transition-state theory on r2SCAN+rVV10 gives (cyclopentadienyl)tris(dimethylamido)hafnium adsorbed on a full inhibitor layer of (dimethylamino)dimethyl(octyl)silane (bound by SiMe2(nOct)(NMe2) → SiC12H28N* + ½ H2; 1.9 per nm²) on bare Ru(0001) surface (A = 1.57 nm² per cell) (remark: not checked against measurements; may include the layer's own decomposition; the inhibitors move aside, over an unknown barrier; with estimated vibrations) a log10(A<sub>des</sub> / s⁻¹) for molecular desorption at 250 °C of 19.1.
transition-state theory on r2SCAN+rVV10 gives H2 adsorbed on amorphous MoO<sub>3</sub> with 4.1 OH/nm² (native-oxide model for Mo) after O-H* + MoO<sub>2</sub>Br<sub>2</sub> → O-MoO<sub>2</sub>Br* + HBr (A = 1.46 nm² per cell) (remark: not checked against measurements; one patch of a glass that a learned potential made; the precursor's own reaction is doubtful) a log10(A<sub>des</sub> / s⁻¹) for molecular desorption at 250 °C of 12.1, a log10 of the rate coefficient for molecular desorption in s⁻¹ at 150 °C of 12.3, a log10 of the rate coefficient for molecular desorption in s⁻¹ at 250 °C of 12.3, a log10 of the rate coefficient for molecular desorption in s⁻¹ at 350 °C of 12.3 and a log10 of the rate coefficient for molecular desorption in s⁻¹ at 450 °C of 12.2.
transition-state theory on r2SCAN+rVV10 gives MoCl5 adsorbed on a full inhibitor layer of HCOOH (bound by HCOOH → CHO2* + ½ H2; 7.4 per nm²) on bare W(110) (1.48 nm² cell) (remark: not checked against measurements; with estimated vibrations) a log10(A<sub>des</sub> / s⁻¹) for molecular desorption at 400 °C of 18.7, a log10 of the rate coefficient for molecular desorption in s⁻¹ at 250 °C of 0.2, a log10 of the rate coefficient for molecular desorption in s⁻¹ at 400 °C of 4.4 and a log10 of the rate coefficient for molecular desorption in s⁻¹ at 550 °C of 7.0.
transition-state theory on r2SCAN+rVV10 gives bis(ethylcyclopentadienyl)ruthenium adsorbed on a full inhibitor layer of butylphosphonic acid (bound by BuPO3H2 → PC4H10O3* + H*; 2.8 per nm²), less one molecule per cell, on (0001) surface of wurtzite CoO bearing 5.7 bridging OH groups per square nanometre, representing cobalt native oxide (A = 1.40 nm² per cell) (remark: not checked against measurements; with estimated vibrations) a log10(A<sub>des</sub> / s⁻¹) for molecular desorption at 250 °C of 18.2.